DFT results

| Formula | Symmetry | Method | ΔEf [eV per atom] | experiment |
|---|---|---|---|---|
| CdI2-type palladium ditelluride | - | DFT-PBEsol | -0.4 | formation enthalpy -75.75 kJ/mol (298.15 K, solution calorimetry) |
| Ni4CoMn3 | C2/m, no. 12 | DFT (r2SCAN) | 0.0 | - |
| NbGaSbO5 | P2_1/c, no. 14 | r²SCAN+rVV10 | -2.2 | - |
| Ti4O3N2 | C2/m, no. 12 | DFT (r2SCAN) | -2.6 | - |
| Fe17O24 | Pm | r²SCAN+U | -1.6 | - |
| CaZnHf2N4 | Cm | DFT (r2SCAN) | -1.5 | - |
| CrCl | I4/mmm, no. 139 | DFT (r2SCAN) | -0.5 | - |
| WIn4O5 | P2/c, no. 13 | DFT (r2SCAN) | -1.5 | - |